Simulation summary

[MACE-MPA-0 (machine-learned potential)] MgSc₂Ni (No. 123): lowest optical phonon at the zone centre (negative if imaginary) = 110.7 cm⁻¹
[r2SCAN] Y₂LuAlO₆ (No. 148), biaxial ε∥ = +2%, (101̄0) plane (remark: without LO-TO splitting): highest zone-center phonon frequency = 670 cm-1
[PBEsol+U+D4] CaCu₂SiS₄ (No. 121): bulk modulus = 64 GPa
[PBEsol] BaCuZnGa (No. 160): volume = 22.7 Å³/atom
[AM05] MnPd2Pb (Fm-3m), +2.4% biaxial strain in the (001) plane: net magnetic moment = 1.04 μB/atom
[rVV10] OsOCl₂ (No. 71): lowest optical phonon at the zone centre (negative if imaginary) = 135.9 cm⁻¹
[HSE06] Nb₂GeC MAX phase (remark: without LO-TO splitting): highest zone-center phonon frequency = 634 cm-1
[mBEEF] HfNbAg (No. 129): density of states within about 0.2 eV of the Fermi level = 0.784 states/eV per atom
[optPBE-vdW] VMnFeSn (No. 216), lattice fixed to that of TaMnFeSn (remark: doubtful): density of states within about 0.2 eV of the Fermi level = 1.248 states/eV per atom, mean Fermi velocity = 2.000 10⁵ m/s, spin polarisation near the Fermi level = -21.99 %, largest spin moment on one atom = 2.287 μB
[r2SCAN+D3(BJ)-ATM] zincblende ZnSe, [001] axis strained uniaxially by -1.5%: computed band gap = 1.88 eV; vs measured: ZnSe (F-43m): band gap = 2.7 eV (p-type)
[PBEsol] NbNi₆Ga (No. 187): lowest optical phonon at the zone centre (negative if imaginary) = 116.1 cm⁻¹, resistivity from phonons at 300 K (in the basal plane) = 67.62 μΩ cm, resistivity from phonons at 300 K (along c) = 27.08 μΩ cm, electron-phonon coupling constant λ = 0.239, electrons' mean free path at 300 K = 7.424 nm
[AM05] B2NP (P-4m2): volume = 8.6 Å³/atom
[HSE06] CdY2Ag (P4/mmm), +1.2% biaxial strain in the (001) plane: density of states within about 0.2 eV of the Fermi level = 0.571 states/eV per atom, mean Fermi velocity = 5.388 10⁵ m/s, energy relative to the unstrained cell = 2.459 meV/atom, mean in-plane stress, positive in tension = 1.402 GPa
[SCAN+rVV10] ZrTe₂ (No. 166): volume = 31.5 Å³/atom
[Stillinger-Weber (force field)] CdHg₅S₂Se₄ (No. 1), biaxial ε∥ = +1%, (001) plane: energy relative to the unstrained cell = 1.572 meV/atom, mean in-plane stress, positive in tension = 0.920 GPa
[HISS] ZrV₂S₄Se₂ (No. 164), biaxial ε∥ = -1.5%, (0001) plane: largest spin moment on one atom = 1.735 μB
[PET-OMAD-S (machine-learned potential)] Sn₄Si₃C (No. 156): bulk modulus = 67 GPa
[LDA] Ag₈In (No. 139): density of states within about 0.2 eV of the Fermi level = 0.276 states/eV per atom
[r2SCAN] FrCs₂I₃Cl₆ (No. 12): computed smallest direct gap = 2.571 eV
[LC-ωPBE] ZnMoO4 (P2/c), +3% uniaxial strain along [001], other dimensions held: computed smallest direct gap = 9.239 eV, energy relative to the unstrained cell = 8.365 meV/atom, uniaxial stress, positive in tension = 8.004 GPa; vs measured: unstrained ZnMoO4 (wolframite, P2/c): band gap = 3.22 eV
[PBEsol on HSE06 bands + SOC] ordered Mg₀.₅Zn₀.₅Se (No. 160), biaxial ε∥ = -2.4%, (0001) plane: electron mobility at 300 K (mean over directions) = 511.3 cm²/(V s), electron mobility at 300 K (in the strained plane, on average) = 518.0 cm²/(V s), electron mobility at 300 K (normal to the strained plane) = 497.8 cm²/(V s), hole mobility at 300 K (mean over directions) = 57.46 cm²/(V s), hole mobility at 300 K (in the strained plane, on average) = 77.97 cm²/(V s), hole mobility at 300 K (normal to the strained plane) = 16.44 cm²/(V s)
[r2SCAN] chalcopyrite CuInTe₂, [100] axis strained uniaxially by -2%: lattice constant c = 12.58 Å, density = 5.966 g/cm³, mean distance to the nearest neighbour = 2.642 Å, shortest distance from Cu to its first shell of neighbours = 2.581 Å, longest distance from Cu to its first shell of neighbours = 2.581 Å, mean transverse strain = 0.764 %; vs measured: unstrained CuInTe2 (chalcopyrite, I-42d): density = 6.02 g/cm³; unstrained CuInTe2 (tetragonal, I-42d): a = 6.179, c = 12.36 Å
[OFR2] FeCoNi₂ (No. 123), biaxial ε∥ = +2%, (001) plane: density of states within about 0.2 eV of the Fermi level = 0.598 states/eV per atom, mean Fermi velocity = 3.796 10⁵ m/s, spin polarisation near the Fermi level = -49.91 %, largest spin moment on one atom = 2.823 μB, energy relative to the unstrained cell = 8.006 meV/atom, mean in-plane stress, positive in tension = 6.123 GPa
[AM05] InHgBi₂As₂ (No. 6): computed band gap = 0.00 eV